## IrCu3 (I4/mmm)
LDA results
D(E) averaged from about 0.2 eV below to about 0.2 eV above E_F: 0.792 states/eV per atom
Fermi velocity averaged over the Fermi surface: 2.409 10⁵ m/s

## LiRh2Mg (Fm-3m, No. 225)
optB86b-vdW results
D(E) averaged from about 0.2 eV below to about 0.2 eV above E_F: 1.093 states/eV per atom
Fermi velocity averaged over the Fermi surface: 3.689 10⁵ m/s
isotropic shear modulus μ (Hill approximation): 31.45 GPa
Young's modulus E in the Hill approximation: 86.32 GPa
elastic constant C11: 127.8 GPa
elastic constant C12: 105.3 GPa

## YCu4Zn2 (I4/mmm, No. 139), (001) in-plane biaxial strain of +2.25%
r2SCAN+SOC results
D(E) averaged from about 0.2 eV below to about 0.2 eV above E_F: 0.449 states/eV per atom
strain energy: 10.12 meV atom⁻¹
half-trace of the in-plane stress tensor (compression negative): 4.814 GPa

## CuGaAl2 (Cmcm, No. 63)
r²SCAN results
D(E) averaged from about 0.2 eV below to about 0.2 eV above E_F: 0.337 states/eV per atom

## Y4N3 (I4/mmm, No. 139)
r2SCAN+SOC results
D(E) averaged from about 0.2 eV below to about 0.2 eV above E_F: 0.306 states/eV per atom

## SnNBr (P4/nmm, No. 129)
rVV10+U results
remark: doubtful
D(E) averaged from about 0.2 eV below to about 0.2 eV above E_F: 0.386 states/eV per atom

## MoIr (P4/mmm), on the lattice of VIr
HSEsol results
D(E) averaged from about 0.2 eV below to about 0.2 eV above E_F: 0.318 states/eV per atom
Fermi velocity averaged over the Fermi surface: 10.44 10⁵ m/s

## Sc3GaO (Pm-3m, No. 221), lattice fixed to that of Sc3AlO
HSE06 results
D(E) averaged from about 0.2 eV below to about 0.2 eV above E_F: 0.471 states/eV per atom

## VMoSSe3 (P3m1, No. 156), lattice fixed to that of TaMoSSe3
rev-vdW-DF2 results
D(E) averaged from about 0.2 eV below to about 0.2 eV above E_F: 0.223 states/eV per atom
spin polarization P close to the Fermi level: -47.98 %
maximum site-projected spin moment: 0.902 Bohr magnetons

## Ti2VPt (P4/mmm, No. 123)
rev-vdW-DF2 results
D(E) averaged from about 0.2 eV below to about 0.2 eV above E_F: 0.887 states/eV per atom
Fermi velocity averaged over the Fermi surface: 3.441 10⁵ m/s

## Pt7Ni2 (P-31m, No. 162), +2.4% biaxial (11-20) strain at constant perpendicular cell length
HSE06 results
D(E) averaged from about 0.2 eV below to about 0.2 eV above E_F: 0.491 states/eV per atom
spin polarization P close to the Fermi level: -20.90 %
maximum site-projected spin moment: 1.512 Bohr magnetons

## BaLaTe2 (R-3m, No. 166), (0001) in-plane biaxial strain of +2%
HSEsol+SOC results
D(E) averaged from about 0.2 eV below to about 0.2 eV above E_F: 0.424 states/eV per atom
Fermi velocity averaged over the Fermi surface: 6.091 10⁵ m/s
strain energy: 5.316 meV atom⁻¹
half-trace of the in-plane stress tensor (compression negative): 1.097 GPa

## SnIn (C2/m), on the lattice of AgIn
PBEsol results
D(E) averaged from about 0.2 eV below to about 0.2 eV above E_F: 0.452 states/eV per atom
Fermi velocity averaged over the Fermi surface: 14.63 10⁵ m/s

## Au3Al (P63/mmc, No. 194)
PBEsol results
D(E) averaged from about 0.2 eV below to about 0.2 eV above E_F: 0.315 states/eV per atom

## Mo3Ru (P2/m, No. 10)
AM05 results
D(E) averaged from about 0.2 eV below to about 0.2 eV above E_F: 1.002 states/eV per atom
Fermi velocity averaged over the Fermi surface: 4.198 10⁵ m/s

## Al4N3Sb (Pmm2), on the lattice of Al4N3As
HSE06 results
D(E) averaged from about 0.2 eV below to about 0.2 eV above E_F: 0.101 states/eV per atom

## ZrPdAg (P4/nmm, No. 129)
TM results
D(E) averaged from about 0.2 eV below to about 0.2 eV above E_F: 0.638 states/eV per atom

## Co3Ag3O4 (R-3m, No. 166)
LDA results
remark: not the ground state
D(E) averaged from about 0.2 eV below to about 0.2 eV above E_F: 1.502 states/eV per atom
spin polarization P close to the Fermi level: -48.40 %
maximum site-projected spin moment: 1.919 Bohr magnetons

## ScZr4Mg (Cmmm, No. 65)
r²SCAN results
D(E) averaged from about 0.2 eV below to about 0.2 eV above E_F: 1.171 states/eV per atom

## Ta4CuIrAl4 (Amm2, No. 38)
mBEEF results
D(E) averaged from about 0.2 eV below to about 0.2 eV above E_F: 0.486 states/eV per atom

## W2Ru5Ir (Amm2)
PBEsol results
D(E) averaged from about 0.2 eV below to about 0.2 eV above E_F: 0.848 states/eV per atom
isotropic shear modulus μ (Hill approximation): 200.4 GPa
Young's modulus E in the Hill approximation: 504.8 GPa
Poisson's ratio ν_H in the Hill approximation: 0.260
polycrystalline longitudinal sound velocity: 6.235 km s⁻¹
speed of sound (shear waves, polycrystal): 3.553 km s⁻¹

## Sc3Bi2 (R-3m, No. 166)
HSE06 results
D(E) averaged from about 0.2 eV below to about 0.2 eV above E_F: 0.825 states/eV per atom

## TaMoCN (R3m, No. 160), lattice fixed to that of TaNbCN
PBEsol results
D(E) averaged from about 0.2 eV below to about 0.2 eV above E_F: 0.371 states/eV per atom
Fermi velocity averaged over the Fermi surface: 5.504 10⁵ m/s
orientationally averaged unscreened plasma frequency: 5.542 eV
in-plane Drude plasma frequency: 6.528 eV
intraband plasma frequency ω_p (E ∥ c): 2.626 eV
product of resistivity and electron mean free path, averaged over directions: 9.774 10⁻¹⁶ Ω m²

## Zr2C (P-31m, No. 162)
rSCAN results
D(E) averaged from about 0.2 eV below to about 0.2 eV above E_F: 0.962 states/eV per atom